Simulation summary

Q: What does r²SCAN give for trigonal Zn₂SSe (space group P3m1) (-3.6% biaxial strain in the (0001) plane)?
A: The electron effective mass is 0.17 m_0.

Task: estimate the PBE+D3(BJ) result for berlinite-type gallium orthophosphate (+2.4% biaxial strain in the (0001) plane).
Answer: electron effective mass 0.52 m_0

Q: What does BLYP give for wurtzite aluminium nitride (+2% uniaxial strain along [0001])?
A: The electron effective mass is 0.30 m_0.

Q: What does GGA-PBEsol give for rhombohedral KNCO (space group R3m)?
A: The electron effective mass is 0.67 m_0.

Task: estimate the r²SCAN result for hexagonal GaTaC₂ (space group P6₃mc) (on the lattice of GaVC2).
Answer: electron effective mass 0.51 m_0

Task: estimate the PBE+U result for orthorhombic GeHf₃O₈ (space group Pmmm).
Answer: electron effective mass 0.33 m_0

Task: estimate the vdW-DF-C09 result for orthorhombic WMoO₆ (space group Pmc2₁) (+1.5% biaxial strain in the (001) plane, other dimensions held).
Answer: electron effective mass 0.96 m_0

Q: What does GGA-PBE give for trigonal YIn₂N₃ (space group P-3m1)?
A: The electron effective mass is 0.12 m_0.

Q: What does GGA-PBE give for orthorhombic ScGa₂AlN₄ (space group Cmm2) (remark: doubtful)?
A: The electron effective mass is 0.44 m_0.

Q: What does rev-vdW-DF2 give for orthorhombic Al₃B₅N₈ (space group Pmm2) (at 0.5 GPa) (remark: doubtful)?
A: The electron effective mass is 0.79 m_0.

Task: estimate the GGA-PBEsol result for cubic BaCaTi₂O₆ (space group Fm-3m) (-0.75% biaxial strain in the (111) plane) (remark: doubtful: the result may have an error that comes from the set-up or the analysis).
Answer: electron effective mass 0.55 m_0

Task: estimate the GGA-PBEsol result for tetragonal SrAl₂SnO₆ (space group I-42m) (at 6 GPa).
Answer: electron effective mass 0.33 m_0